r2SCAN on r2SCAN+rVV10 geometries run on clean monoclinic HfO2(001) slab, O atom (in C2H5O; bonded to C, and to 2 Hf of the surface) of reacted Si(OEt)4 (split into C6H15O3Si (on Hf and O) and C2H5O (on Hf)), areal coverage of 0.95 per square nanometer (remark: the surface is metastable, as it has a lower form; other products may be lower) finished: ground-state QTAIM charge of O = -1.23 e, atoms-in-molecules (AIM) charge on O with the core vacancy present and its charge counted = -0.73 e, adsorbate Bader electron gain in the core-hole state (overstates charge transfer) = 0.25
r2SCAN run on m-ZrO2, Al dopant on a Zr site paired with an Y dopant on a Zr site, charge state -2 finished: q_Bader(O) for one atom 0.8 Å from the defect center = -1.45 e, q_Bader(O) for one atom 2.2 Å from the defect center = -1.38 e, q_Bader(O) for one atom 2.4 Å from the defect center = -1.40 e, q_Bader(O) for one atom 2.5 Å from the defect center = -1.37 e, q_Bader(Zr) for one atom 2.9 Å from the defect center = 2.64 e, q_Bader(Zr) for one atom 3.0 Å from the defect center = 2.65 e
r2SCAN on r2SCAN+rVV10 geometries run on (101) surface of α-cristobalite SiO2 with a single-silanol density of 4.9 nm⁻², surface O atom (bonded to Si, and to Sn of the adsorbate; 0.3 Å below the adsorbate-free surface's top heavy atom) beside the adsorbed product of the step O-SnMe(NMe2)2* + O3 → O-Sn(NMe2)2(OOOMe)* (earlier: SnMe(NMe2)3 binds at O-H and loses NMe2 as HNMe2), areal coverage of 0.61 per square nanometer (remark: the product may have lower forms) finished: ground-state QTAIM charge of O = -1.47 e, atoms-in-molecules (AIM) charge on O with the core vacancy present and its charge counted = -0.84 e
r2SCAN on r2SCAN+rVV10 geometries run on hydroxyl-covered hexagonal La2O3(0001) bearing 10.0 OH groups per square nanometer, O atom (in C4H10AlO; bonded to C and Al, and to La of the surface; accepting 2 H bonds from O) of the adsorbed product of the step O-H* + AlMe2(OiPr) → O-AlMe(OiPr)* + CH4, areal coverage of 0.83 per square nanometer (remark: one of several forms of this termination; the surface is metastable, as it has a lower form; the product may have lower forms) finished: ground-state QTAIM charge of O = -1.38 e
r2SCAN run on corundum (Al2O3), C dopant on an O site paired with a Si dopant on an Al site, charge state -3 finished: average Bader charge of 2 O atoms 2.1 Å from the defect center = -1.71 e, q_Bader(Al) for one atom 2.4 Å from the defect center = 2.47 e, q_Bader(Al) for one atom 2.5 Å from the defect center = 2.46 e, average Bader charge of 2 O atoms 2.6 Å from the defect center = -1.65 e, q_Bader(Al) for one atom 2.7 Å from the defect center = 2.47 e, average Bader charge of 2 O atoms 2.9 Å from the defect center = -1.69 e
r2SCAN on r2SCAN+rVV10 geometries run on clean (101) face of TiO2 in the anatase structure, O atom (bonded to H and C; donating an H bond to O) of intact adsorbed CF3COOH, areal coverage of 0.86 per square nanometer finished: ground-state QTAIM charge of O = -1.21 e, atoms-in-molecules (AIM) charge on O with the core vacancy present and its charge counted = -0.70 e, adsorbate Bader electron gain in the core-hole state (overstates charge transfer) = 0.19